First-principles data

TaMo3Se8 (Pm), Bi substituting for Mo (site 3 of 3), 1 in 6 by GGA-PBEsol (remark: doubtful: it includes the strain energy of another functional's geometry) → substitution energy 3.9 eV
ZnSbI (Cmcm), sheet, 2 layers by HSE12+SOC → ionization potential 5.3 eV
TeSe (P212121, #19), (0 0 1)-oriented surface, 11.2 Å film by HSE → calculated band gap 1.1 eV [experiment: bulk Se0.5Te0.5 (alloy, P3121): optical gap 0.75 eV (approximate, nominal composition, optical absorption)]
LaScTiIr2 (I-4m2, #119), (1 0 0)-oriented surface, 4.3 Å film by r²SCAN → density of states within about 0.2 eV of the Fermi level 0.875 states/eV per atom
CsCdN3O6 (R3, #146), neutral N interstitial, 33-atom cell by SCAN+rVV10 → net spin moment of the cell 1 μB, largest spin moment on one atom 0.265 μB
TiNb3Co7Cu (Cm), neutral Nb vacancy (next to 9 Co, 3 Cu, 3 Nb and 1 Ti), 36-atom cell, from the pure elements by r²SCAN → formation energy 2.2 eV
BaTaO3 (Pm-3m, #221) by HSE → volume 14 Å³ per atom
BiSbTe3, sheet by GGA-PBEsol → electron affinity 4.4 eV
Ba2SnTe3 (P-3m1, #164), (11-20)-oriented surface, 7.1 Å film by r²SCAN+SOC (remark: doubtful: it includes the strain energy of another functional's geometry) → surface energy 0.5 J/m²
NiCu7Zn4 (P-1, #2), neutral missing Zn atom (site 2 of 2), 24-atom cell, from the pure elements by BEEF-vdW (remark: doubtful: it includes the strain energy of another functional's geometry) → formation energy 0.8 eV
tetragonal strontium titanium trioxide, F-on-O substitution (6-fold site), 4.17% F by r²SCAN (remark: doubtful: the moment doesn't fit the electron count, so bands are partly filled on this k-mesh) → net spin moment of the cell 0.621 μB, largest spin moment on one atom 0.107 μB
Cs2NaIrCl6 (P-3m1, #164), Se-on-Cl substitution, 1 in 18 by GGA-PBEsol → net spin moment of the cell 1 μB, largest spin moment on one atom 0.343 μB
LaCu2O4 (I41/a, #88), Cd-on-Cu substitution, 1 in 8 by r²SCAN → lattice constant a 5.926 Å, lattice constant c 9.841 Å, mean distance from the doped site to its 4 nearest neighbours 2.192 Å, change in volume per atom 2.580 %
Pt3In2 (P63/mmc), Ge substituting for Pt, 1 in 24 by r²SCAN → density of states within about 0.4 eV of the Fermi level 0.265 states/eV per atom
Ga8Se3S5 (P1, #1), neutral missing S atom (site 2 of 5), 32-atom cell, from the pure elements by PET-OMat-S (machine-learned potential) (remark: doubtful: it includes the strain energy of another functional's geometry) → formation energy 2.7 eV
PdNiGe (P4/nmm, #129), Sb-on-Pd substitution, 1 in 8 by LDA (remark: doubtful: it includes the strain energy of another functional's geometry) → substitution energy 3.3 eV
TiCuAl (P-6m2, #187), (11-20)-oriented surface, 6.3 Å film by HSEsol → density of states within about 0.2 eV of the Fermi level 0.528 states/eV per atom
BaOs4Sb12 (Im-3, #204), neutral Sb on the Os site, 34-atom cell, from the pure elements by r²SCAN → formation energy 0.9 eV
RhPtGe2 (Pmn21), Ag substituting for Rh, 1 in 8 by vdW-DF3-opt1 (remark: doubtful: it includes the strain energy of another functional's geometry) → substitution energy 1.6 eV
zinc monoxide (ZnO) (R3m, #160), (11-20)-oriented surface, 8.1 Å film by LDA (remark: doubtful: it includes the strain energy of another functional's geometry) → surface energy 1.5 J/m²
W2S3Te, sheet by mBEEF → calculated widest gap near the Fermi level 1.604 eV, calculated gap between filled and empty levels 1.604 eV
ScRhSi3 (Cmmm) by r²SCAN+rVV10 → density of states within about 0.2 eV of the Fermi level 0.391 states/eV per atom
LaCu4AsP2 (P4/nmm, #129), neutral Cu on the La site, 32-atom cell, from the pure elements by PET-MAD-S 1.6 (machine-learned potential) → formation energy 4.1 eV
Mg2Ga2S2Se3 (P-3m1, #164), sheet, 1 layer by r²SCAN+rVV10 → formation energy -1.1 eV per atom